CaBr₂ → CaBr + Br (gas phase); CCSD(T)//ωB97X-D3(BJ) (remark: not checked against measurements); BDE at 0 K: 4.38 eV
NbBr₄ → NbBr₃ + Br (gas phase); PBE0-D3(BJ)//ωB97X-D3(BJ) (remark: not checked against measurements); BDE at 0 K: 3.52 eV
the gas-phase dissociation Zr(OiPr)3 → Zr(OiPr)2 + OiPr; r2SCAN-D4//ωB97X-D3(BJ) (remark: not checked against measurements; a ground state's spin is unsure); BDE at 0 K: 5.13 eV
CH₂ClI → CHClI + H (gas phase); ωB97M-V//ωB97X-D3(BJ) (remark: not checked against measurements); BDE at 0 K: 4.07 eV
SiHClBrI → SiHClBr + I (gas phase); CCSD(T)//ωB97X-D3(BJ) (remark: not checked against measurements); BDE at 0 K: 3.07 eV
the gas-phase dissociation TiH → Ti + H; r2SCAN-D4//ωB97X-D3(BJ) (remark: not checked against measurements; a ground state's spin is unsure); BDE at 0 K: 2.99 eV
reaction LuF(g) → Lu(g) + F(g); PBE0-D3(BJ)//ωB97X-D3(BJ) (remark: not checked against measurements; includes a large, rough spin-orbit shift; an atom's spin-orbit lowering may be too small); BDE at 0 K: 7.16 eV
reaction Sc(SH)₂(g) → Sc(SH)(g) + SH(g); CCSD(T)//ωB97X-D3(BJ) (remark: not checked against measurements; a ground state's spin is unsure); BDE at 0 K: 3.84 eV
gas-phase dissociation SiCl2(NMe3) → SiCl2 + NMe3; r2SCAN-D4//ωB97X-D3(BJ) (remark: not checked against measurements); BDE at 0 K: 1.18 eV
RuOF₄ → RuF₄ + O (gas phase); PBE0-D3(BJ)//ωB97X-D3(BJ) (remark: not checked against measurements); BDE at 0 K: 3.18 eV
gas-phase dissociation Ru(PhEt)(dmbd) → Ru(PhEt) + dmbd, PhEt: ethylbenzene, dmbd: 2,3-dimethylbutadiene; ωB97M-V//ωB97X-D3(BJ) (remark: not checked against measurements); BDE at 0 K: 3.54 eV
HOF → OF + H (gas phase); r2SCAN-D4//ωB97X-D3(BJ) (remark: not checked against measurements); BDE at 0 K: 3.98 eV
WF₅(NH₂) → WF₄(NH₂) + F (gas phase); B2GP-PLYP-D3(BJ)//ωB97X-D3(BJ) (remark: not checked against measurements); BDE at 0 K: 4.42 eV
the gas-phase dissociation IrF(CO)3 → IrF(CO)2 + CO; B2GP-PLYP-D3(BJ)//ωB97X-D3(BJ) (remark: not checked against measurements); BDE at 0 K: 1.42 eV
gas-phase dissociation Ir(EtCp) → Ir + EtCp; r2SCAN-D4//ωB97X-D3(BJ) (remark: not checked against measurements; includes a large, rough spin-orbit shift); BDE at 0 K: 3.07 eV
the gas-phase dissociation ZnMeBr → ZnMe + Br; CCSD(T)//ωB97X-D3(BJ) (remark: not checked against measurements); BDE at 0 K: 4.19 eV
gas-phase dissociation SbMe2 → SbMe + CH3; PBE0-D3(BJ)//ωB97X-D3(BJ) (remark: not checked against measurements); BDE at 0 K: 2.26 eV
the gas-phase dissociation Sn(tBu)(NMe2)2 → Sn(NMe2)2 + tBu; PBE0-D3(BJ)//ωB97X-D3(BJ) (remark: not checked against measurements); BDE at 0 K: 0.53 eV
gas-phase dissociation WMe3 → WMe2 + CH3; ωB97M-V//ωB97X-D3(BJ) (remark: not checked against measurements); BDE at 0 K: 3.02 eV
gas-phase dissociation Hf(SiH3)(OMe)3 → Hf(SiH3)(OMe)2 + OCH3; B2GP-PLYP-D3(BJ)//ωB97X-D3(BJ) (remark: not checked against measurements); BDE at 0 K: 5.54 eV
CF₃CH₂CHF₂ → CHF₂CHCF₃ + H (gas phase), parent molecule: 1,1,1,3,3-pentafluoropropane; ωB97M-V//ωB97X-D3(BJ) (remark: not checked against measurements); BDE at 0 K: 4.44 eV
gas-phase dissociation GaH2(OEt) → GaH2 + OEt; B2GP-PLYP-D3(BJ)//ωB97X-D3(BJ) (remark: not checked against measurements; a structure keeps a stray imaginary mode); BDE at 0 K: 4.09 eV